Calculated properties

We ran MACE-MPA-0 (machine-learned potential) on CeCoIrB2C (F222) and found that its ΔH_mix relative to CeIr2B2C (I4/mmm) and CeCo2B2C (I4/mmm) is -30.41 meV atom⁻¹.